| formula | symmetry | system | method | remark | result | experiment |
|---|---|---|---|---|---|---|
| Ga5AgMg4 | No. 123 | - | DFT-r2SCAN | - | a 3.013 Å; cell parameter along the c axis 19.89 Å; density 5.094 g/cm³; mean distance to the closest neighbouring atom 2.902 Å; minimum nearest-neighbour distance 2.851 Å | - |
| PbThBr6 | No. 163 | - | r²SCAN+rVV10 | - | average volume per atom 35.8 A^3/atom | - |
| InZnPtZr | - | film with its surfaces parallel to the (110) planes, approximately 9 Å thick, with Al on the outermost In sites | DFT-HSE06 | doubtful: the gap is so narrow that the bands may be crossed or inverted | calculated minimum direct energy gap 0.106 eV | - |
| In5TiSc4 (110) | No. 123 | slab thickness = 6.6 Å | DFT-r2SCAN | - | E_vac − EF 3.88 eV | - |
| NiBiF6 | No. 148 | Zn(Ni) defect, site fraction 1/4 | DFT (LDA) | doubtful | spin polarization near the Fermi level 30.67 %; M_tot per cell 2.055 μ_B | - |
| NaSbSe2 | C2/m | - | DFT-r2SCAN | - | average volume per atom 25.7 A^3/atom | - |
| Zr3Pd3GeSi2 | Imm2 | - | WC | doubtful | me* 0.69 m0 | - |
| Al5Ga3P5Sb3 | No. 25 | B(Al) defect (site 2 of 5), site fraction 1/10 | PET-MAD-S 1.6 (machine-learned potential) | - | substitution energy E_sub 1.86 eV | - |
| AlZnLa (110) | No. 12 | slab thickness = 7.9 Å | DFT-HSE06 | - | E_vac − EF 3.15 eV | - |
| SnCd2Se2S2 | No. 1 | - | DFT-HSE06 | - | reciprocal of the direction-averaged inverse hole effective mass 0.415 m0; formation energy referenced to the I-4 phases of Cd2SnSe4 and Cd2SnS4 1.375 meV per atom | - |
| Sc12TiIn3 | P4/mmm | neutral Ti-on-Sc antisite (site 3 of 5), 32-atom cell | DFT-PBEsol | - | density of states N(E) averaged over approximately EF ± 0.4 eV 1.416 states/eV per atom | - |
| AlAg | No. 123 | - | DFT (LDA) | - | density of states N(E) averaged over approximately EF ± 0.2 eV 0.339 states/eV per atom | - |
| open-framework Si (Si24) | Cmcm | Ti substituting for Si (site 3 of 3), 1 in 36 | DFT-PBEsol | - | calculated width of the largest electronic gap close to EF 0.328 eV; calculated electronic gap between occupied and empty levels 0.328 eV | undoped Si (orthorhombic o-Si24 (CAS zeolite type), Cmcm): band gap = 1.3 eV (quasidirect, approximate) |
| Ga6ZrMg | No. 123 | - | OFR2 | - | density of states N(E) averaged over approximately EF ± 0.4 eV 0.362 states/eV per atom | - |
| Sn6Mg5Ca (010) | No. 12 | slab thickness = 21.5 Å | DFT-HSE06 | - | calculated electronic band gap 0.00 eV | - |
| Cu2CoZr (100) | No. 139 | slab thickness = 5.4 Å | DFT (LDA) | doubtful: it includes the strain energy of another functional's geometry | surface formation energy 2.86 J/m2 | - |
| Ca3Pd9B2Sn | No. 164 | Zr(Ca) defect (12-fold site), site fraction 1/6 | WC | - | density of states N(E) averaged over approximately EF ± 0.4 eV 0.353 states/eV per atom | - |
| AlCu5Co (11-20) | No. 160 | slab thickness = 6.4 Å | DFT-PBEsol | - | surface formation energy 1.73 J/m2 | - |
| CuCo3 (11-20) | No. 166 | slab thickness = 6.1 Å | r²SCAN+rVV10 | doubtful: it includes the strain energy of another functional's geometry | surface formation energy 2.70 J/m2 | - |
| Al6Cu6Ti | No. 12 | - | mBEEF | - | density of states N(E) averaged over approximately EF ± 0.4 eV 0.310 states/eV per atom | - |
| ordered LaSe1.5S0.5 | No. 44 | - | DFT-r2SCAN | doubtful | reciprocal of the direction-averaged inverse hole effective mass 0.557 m0 | - |
| YCd2BiO6 | R3 | - | DFT-HSE06 | doubtful | calculated width of the largest electronic gap close to EF 2.580 eV | - |
| CoIr6Ru5 | No. 71 | - | PET-OMat-S (machine-learned potential) | - | bulk modulus K 299 GPa | - |
| HgI2 | I41/amd | sheet, 1 layer | DFT (LDA) | - | E_vac − E_VBM 6.52 eV | - |